rearranged form of amorphous SiO2 with F, one impact of a neutral 50 eV Ar atom, incident along the normal, aimed at a point 0.1 Å from the middle of the widest gap between the top atoms, on a line that passes 1.84 Å from F 0.5 Å below the top and 1.56 Å from O 1.2 Å below the top, slab at 0 K, depths below the host's highest atom, negative above it | r²SCAN molecular dynamics (remark: one trajectory, not a mean; a learned potential made the glass) | Ek(projectile) at t = 27.2 fs: 40.45 eV | Ek(projectile) at t = 31.9 fs: 37.43 eV | Ek(projectile) at t = 41.7 fs: 17.63 eV | Ek(projectile) at t = 43.1 fs: 15.16 eV | Ek(projectile) at t = 72.7 fs: 6.71 eV | Ek(projectile) at t = 138.9 fs: 0.11 eV
OH* on W(110), cell cross-section 1.14 nm^2 | rev-vdW-DF2 | average formation energy per adsorbate at a coverage of 12.3 nm⁻², relative to gas-phase H2O and H2: -1.25 eV | average formation energy per adsorbate at a coverage of 14.1 nm⁻², relative to gas-phase H2O and H2: -1.21 eV | average formation energy per adsorbate at a coverage of 14.9 nm⁻², relative to gas-phase H2O and H2: -1.12 eV
GaP [F-43m], cleavage on the (110) plane, cut between atomic planes 1.93 Å apart, with Ga and P outermost on both sides | r2SCAN | rigid decohesion energy at an opening of 1.4 Å: 2.163 J m-2 | rigid decohesion energy at an opening of 1.9 Å: 2.573 J m-2 | rigid decohesion energy at an opening of 2.6 Å: 2.831 J m-2 | rigid decohesion energy at an opening of 3.6 Å: 2.926 J m-2 | rigid separation energy in the large-separation limit: 2.952 J m-2
capacitor at V = 0 (film: wurtzite Al0.67Sc0.33N (0001), both electrodes: TiC (111) with C termination), monodomain ordered-alloy slab of 8 cation planes, minority cations forming zigzag chains, NaCl-structure TiC strained to be commensurate with the slab | self-consistent HSE06 on r²SCAN+rVV10 geometries (remark: the same calculation in HSE06 missed its lab check; the electrode is strained by up to 7.1%; an electrode reconstructed; an interface reacted; a band edge is near the Fermi level in r2SCAN+rVV10, so carriers may spill into the film; a hybrid is unreliable in the metal) | Φn (P pointing away from the interface): 3.48 eV | electron barrier height for polarization directed toward the interface: 1.72 eV | depth of the valence-band maximum below the electrode Fermi level (P away from the interface): 0.33 eV | hole barrier height for polarization directed toward the interface: 2.09 eV
F-43m phase of GaAs with Ge-for-As substitution at 6.25% of the As positions (doping level 1.4×10²¹ cm⁻³), neutral dopants on a regular lattice, r2SCAN cell of the dopant-free crystal, SOC off | TASK on r²SCAN geometries (remark: not checked against measurements) | dopant-induced VB edge shift (host-core reference): 0.239 eV | valence-band-edge spectral weight after doping: 93 % | fraction of the valence band edge state on germanium: 9.8 % | ΔEC on doping (host-core aligned): 0.177 eV | retained spectral weight at the conduction band minimum (CBM): 97 % | Ge-projected weight of the conduction-band edge: 2.3 %
gas-phase dissociative ionization e⁻ + MoO2Cl(NMe2) → MoOCl(NMe2) + O⁺ + 2 e⁻ | ωB97M-V//ωB97X-D3(BJ) (remark: not checked against measurements; a ground state's spin is unsure) | reaction threshold energy from thermochemistry at 0 K: 20.07 eV
reaction Ru(PhEt)* → Ru* + PhEt* on Ru(10-11), PhEt: ethylbenzene | r²SCAN+rVV10//rev-vdW-DF2 (remark: the same calculation in rev-vdW-DF2 missed its lab check; close to its periodic image, so may depend on the cell's size; DFT didn't follow the whole path) | energy barrier for the surface reaction from the adsorbed initial state: 1.01 eV
an O vacancy in amorphous In-Ga-Zn oxide (In:Ga:Zn = 5:1:3), mean over samples | DD-PBE0 (remark: a learned potential made the glass; not checked against measurements; some of its traps are shallow in r2SCAN, and may ionise in a larger cell) | +2/0 transition level depth below the conduction band edge, from the global-minimum site of each charge state: -0.17 eV
reaction Co(EtCp)* + O* → Co(cyclo[C(CHCH3)CHCHCHCH])* + OH* on Co(0001) | RPBE//rev-vdW-DF2 (remark: the top lies below the separated reactants or products) | activation barrier with respect to the separately adsorbed reactants: 1.03 eV
gas-phase reaction Al(N(CH3)2)2(dmap) → Al(CH3N(CH3)CH2CH(CH2)O)(N(CH3)2) + HN(CH3)2, dmap: 1-dimethylamino-2-propoxide | CCSD(T)//PBE0-D3(BJ) (remark: the same calculation in ωB97M-V missed its lab check on main-group barriers) | ΔH‡(298 K), single step: 216.7 kJ mol⁻¹
an isolated pair of neutral Tc and Rh atoms, lowest electronic state found | scalar-relativistic r²SCAN | energy of the second-lowest electron configuration found relative to the lowest at r = 0.8 Å: 0.62 eV | energy of the second-lowest electron configuration found relative to the lowest at r = 0.9 Å: 0.45 eV | energy of the second-lowest electron configuration found relative to the lowest at r = 1 Å: 0.22 eV | energy of the second-lowest electron configuration found relative to the lowest at r = 1.1 Å: 0.07 eV | energy of the second-lowest electron configuration found relative to the lowest at r = 1.2 Å: 0.15 eV | energy of the second-lowest electron configuration found relative to the lowest at r = 1.4 Å: 0.12 eV
orthorhombic (Pca2_1) Hf0.5Zr0.5O2(111) ferroelectric capacitor with Ru(0001) electrodes at zero bias, 6 cation planes thick, ordered alloy, hcp Ru strained to fit the film, abrupt single-domain model, polarization counted from cubic fluorite, with Nb in place of all the outermost cations and 1/2 O added for each outermost cation at its top interface | RPBE on r²SCAN+rVV10 geometries (remark: not checked against measurements; such voltages were far off in lab checks, mostly with the wrong sign) | built-in voltage Vbi (top minus bottom electron barrier, D = 0): -0.31 V
sphalerite-type AlN with La occupying 4.17% of the cation sublattice, relaxed lattice parameters and positions (zero stress), one Al46La2N48 SQS, no configurational averaging | r2SCAN (remark: not checked against measurements) | a-axis length: 4.420 Å
baddeleyite (ZrO2), Zr self-interstitial, spin-1/2 center with charge -1 and roughly C1 symmetry | DD-PBE0 on HSE06 geometries | total spin population on the O atoms: 0.25 electrons | total spin population on the Zr atoms: 0.74 electrons
dissociation of adsorbed CHCC into adsorbed CH and C2 on the Si-terminated NiSi2(111) surface | harmonic transition-state theory on rev-vdW-DF2 (remark: this method missed its lab check on barriers; the surface itself rearranges; a much lower path may exist) | log10 of the forward rate coefficient in s⁻¹ at 200 °C: -7.4 | log10 of the forward rate coefficient in s⁻¹ at 300 °C: -3.9 | log10 of the forward rate coefficient in s⁻¹ at 400 °C: -1.4 | log10 of the reverse rate constant in s⁻¹ at 300 °C, per site at unit coverages: 4.7
fluorinated β-Ga2O3(010), with 11.6 F per nm², reaction Ga(CH3CN)2* + 3 F* → Ga vacancy + GaF3(CH3CN)2(g) at a top Ga atom (originally bonded to 3 F and 2 O), 1.37 nm² cell | rev-vdW-DF2//r²SCAN+rVV10 (remark: not checked against measurements; a state may be metastable; the surface is metastable, as it has a lower form) | energy required for desorption of the etch product: 4.07 eV